Simulation summary

[rMS-RPBEl] cubic Cu2In in Fd-3m, #227 (remark: doubtful: the average over energy may be far from the value at the Fermi level itself, and can even change the other way): density of states N(E) averaged over approximately E_F ± 0.2 eV = 0.232 states/eV per atom